Q: What does HSE06 on r2SCAN geometries give for a Zn atom (neighbours O at 1.91, 1.95, 2.01 and 2.12 Å; nearest metal Ga at 3.06 Å; 6.27 Å from the defect) at an O vacancy (charge +1; the missing O was bonded to 2 Ga and 1 Zn; nearest metals Ga at 1.1 Å, Zn at 2.1 Å, Ga at 2.8 Å, Ga at 3.0 Å and Ga at 3.2 Å) in amorphous InGaZnO₄ (remark: a learned potential made the glass; this form is never the stable one in HSE06)?
A: The integrated s spin density within the atom's PAW sphere is 0.002 electrons, the α minus β p-electron population in the atom's PAW sphere is 0.001 electrons and the d contribution to the atomic spin moment inside the PAW sphere is 0.001 electrons.

Task: estimate the DFT-r2SCAN result for a Zn atom (neighbours O at 1.89, 1.93 and 1.94 Å; nearest metal Zn at 2.92 Å; 1.82 Å from the defect) at an O vacancy (charge +1; the missing O was bonded to 1 In, 1 Ga and 2 Zn; nearest metals Zn at 1.8 Å, In at 2.0 Å, Zn at 2.3 Å, Ga at 2.5 Å and Zn at 3.2 Å) in amorphous 1:1:2 indium-gallium-zinc oxide (remark: a learned potential made the glass; it may ionize in a larger cell; this form is never the stable one in HSE06).
Answer: integrated s spin density within the atom's PAW sphere 0.032 electrons, α minus β p-electron population in the atom's PAW sphere 0.030 electrons and d contribution to the atomic spin moment inside the PAW sphere 0.009 electrons

Task: estimate the DFT-r2SCAN result for a Zn atom (neighbours O at 1.95, 1.95 and 2.14 Å; nearest metal In at 2.77 Å; 1.69 Å from the defect) with the most spin in its sphere at an O vacancy (charge +1; the missing O was bonded to 1 In, 1 Ga and 1 Zn; nearest metals Zn at 1.7 Å, Ga at 2.0 Å, In at 2.2 Å, Ga at 2.8 Å and Zn at 3.5 Å) in amorphous In-Ga-Zn oxide (In:Ga:Zn = 2:1:1) (remark: a learned potential made the glass; it may ionize in a larger cell; this form is never the stable one in HSE06).
Answer: integrated s spin density within the atom's PAW sphere 0.101 electrons, α minus β p-electron population in the atom's PAW sphere 0.074 electrons and d contribution to the atomic spin moment inside the PAW sphere -0.008 electrons

Q: What does HSE06 on r2SCAN geometries give for an In atom (neighbours O at 2.10, 2.13, 2.17, 2.20 and 2.22 Å; nearest metal Zn at 2.99 Å; 2.16 Å from the defect) at an O vacancy holding one H (charge 0; as H on metal; the missing O was bonded to 1 In and 3 Zn; nearest metals Zn at 1.9 Å, Zn at 2.0 Å, In at 2.2 Å, Zn at 2.2 Å and Zn at 3.1 Å) in amorphous In-Ga-Zn oxide (In:Ga:Zn = 5:1:6) (remark: a learned potential made the glass; it may ionize in a larger cell; this form is never the stable one in HSE06)?
A: The integrated s spin density within the atom's PAW sphere is 0.006 electrons, the α minus β p-electron population in the atom's PAW sphere is 0.004 electrons and the d contribution to the atomic spin moment inside the PAW sphere is 0.002 electrons.

Q: What does HSE06 on r2SCAN geometries give for an O atom (neighbours Ga at 1.88 Å (which has 5 O), Zn at 1.98 Å (4 O), In at 2.22 Å (4 O), In at 2.49 Å (6 O); 3.49 Å from the defect) at an O vacancy (charge +1; the missing O was bonded to 4 In; nearest metals In at 2.2 Å, In at 2.2 Å, In at 2.3 Å, In at 2.3 Å and Ga at 3.8 Å) in amorphous 3:1:1 indium-gallium-zinc oxide (remark: a learned potential made the glass; it may ionize in a larger cell; this form is never the stable one in HSE06)?
A: The integrated s spin density within the atom's PAW sphere is 0.004 electrons and the α minus β p-electron population in the atom's PAW sphere is 0.038 electrons.

Task: estimate the LAK on r2SCAN geometries result for an O atom (neighbours Ga at 1.80 Å (which has 3 O), Zn at 1.98 Å (4 O), In at 2.12 Å (5 O); 2.98 Å from the defect) at an O vacancy (charge +1; the missing O was bonded to 1 In, 1 Ga and 2 Zn; nearest metals Ga at 2.0 Å, Zn at 2.1 Å, Zn at 2.3 Å, In at 2.6 Å and Ga at 3.3 Å) in amorphous 3:1:2 indium-gallium-zinc oxide (remark: a learned potential made the glass; this form is never the stable one in HSE06).
Answer: integrated s spin density within the atom's PAW sphere 0.006 electrons and α minus β p-electron population in the atom's PAW sphere 0.086 electrons

Task: estimate the HSE06 on r2SCAN geometries result for a Zn atom (neighbours O at 1.93, 1.95, 1.98 and 2.16 Å; nearest metal Ga at 2.76 Å; 4.8 Å from the defect) at an O vacancy (charge +1; the missing O was bonded to 2 Ga and 2 Zn; nearest metals Ga at 1.8 Å, Zn at 2.2 Å, Zn at 2.4 Å, Ga at 3.0 Å and Zn at 3.1 Å) in amorphous 1:3:6 indium-gallium-zinc oxide (remark: a learned potential made the glass; it may ionize in a larger cell; this form is never the stable one in HSE06).
Answer: integrated s spin density within the atom's PAW sphere 0.007 electrons, α minus β p-electron population in the atom's PAW sphere 0.005 electrons and d contribution to the atomic spin moment inside the PAW sphere 0.002 electrons

Task: estimate the HSE06 on r2SCAN geometries result for a Ga atom (neighbours O at 1.82, 1.88 and 1.90 Å; H at 1.55 Å; nearest metal Ga at 2.96 Å; 1.55 Å from the defect) at an O vacancy holding one H (charge 0; as H on metal; the missing O was bonded to 3 Ga; nearest metals Ga at 1.7 Å, Ga at 1.8 Å, Ga at 2.0 Å, Ga at 3.2 Å and Ga at 3.5 Å) in amorphous gallium zinc oxide with an atomic Ga:Zn ratio of 5:1 (remark: a learned potential made the glass; this form is never the stable one in HSE06).
Answer: integrated s spin density within the atom's PAW sphere 0.007 electrons, α minus β p-electron population in the atom's PAW sphere 0.016 electrons and d contribution to the atomic spin moment inside the PAW sphere 0.008 electrons

Q: What does DFT-r2SCAN give for a Ga atom (neighbours O at 1.83, 1.86, 1.98 and 2.01 Å; nearest metal Ga at 2.77 Å; 1.79 Å from the defect) at an O vacancy (charge +1; the missing O was bonded to 1 In and 2 Ga; nearest metals Ga at 1.8 Å, Ga at 1.8 Å, In at 2.5 Å, Ga at 3.0 Å and Zn at 3.2 Å) in amorphous In-Ga-Zn oxide (In:Ga:Zn = 1:3:2) (remark: a learned potential made the glass; this form is never the stable one in HSE06)?
A: The integrated s spin density within the atom's PAW sphere is 0.035 electrons, the α minus β p-electron population in the atom's PAW sphere is 0.064 electrons and the d contribution to the atomic spin moment inside the PAW sphere is 0.019 electrons.

Q: What does DFT-r2SCAN give for a Zn atom (neighbours O at 1.97, 2.00, 2.01 and 2.05 Å; H at 1.78 Å; nearest metal Zn at 2.62 Å; 1.78 Å from the defect) at interstitial H (charge 0; as H on metal; nearest metals Zn at 1.8 Å, Zn at 1.8 Å, Zn at 2.0 Å, Zn at 2.6 Å and Ga at 2.8 Å) in amorphous gallium zinc oxide with an atomic Ga:Zn ratio of 1:2 (remark: a learned potential made the glass; the structure isn't a minimum in HSE06; this form is never the stable one in HSE06)?
A: The integrated s spin density within the atom's PAW sphere is -0.010 electrons, the α minus β p-electron population in the atom's PAW sphere is 0.000 electrons and the d contribution to the atomic spin moment inside the PAW sphere is 0.070 electrons.

Q: What does DFT-r2SCAN give for a Zn atom (neighbours O at 1.97, 1.98, 1.99 and 2.09 Å; nearest metal Zn at 2.89 Å; 4.09 Å from the defect) at interstitial H (charge 0; as H on metal; nearest metals Zn at 1.7 Å, Ga at 3.0 Å, Zn at 3.4 Å, In at 3.4 Å and In at 3.5 Å) in amorphous 2:1:2 indium-gallium-zinc oxide (remark: a learned potential made the glass; the structure isn't a minimum in HSE06; this form is never the stable one in HSE06)?
A: The integrated s spin density within the atom's PAW sphere is -0.001 electrons, the α minus β p-electron population in the atom's PAW sphere is 0.000 electrons and the d contribution to the atomic spin moment inside the PAW sphere is 0.005 electrons.

Q: What does DFT-r2SCAN give for an In atom (neighbours O at 2.03, 2.07, 2.11 and 2.13 Å; nearest metal Ga at 3.25 Å; 2.49 Å from the defect) at an O vacancy (charge +1; the missing O was bonded to 4 In; nearest metals In at 2.2 Å, In at 2.3 Å, In at 2.5 Å, In at 2.7 Å and Ga at 3.3 Å) in amorphous In-Ga-Zn oxide (In:Ga:Zn = 4:1:1) (remark: a learned potential made the glass; it may ionize in a larger cell; this form is never the stable one in HSE06)?
A: The integrated s spin density within the atom's PAW sphere is 0.006 electrons, the α minus β p-electron population in the atom's PAW sphere is 0.000 electrons and the d contribution to the atomic spin moment inside the PAW sphere is 0.000 electrons.